DFT results

In2Ti2O7 (C2/m, no. 12), indium monovacancy, in the growth limit that most favours this defect by r²SCAN with HSE06 band edges → formation energy with the Fermi level at midgap 4.03 eV
PtP2S6 (C2, no. 5), substitutional bromine on the sulfur site, Wyckoff 4c, x = 0.24, y = -0.0, z = 0.76, in the chemical potential limit that most favors the defect by r²SCAN+rVV10 with HSE06 band edges → formation energy with the Fermi level at midgap 1.64 eV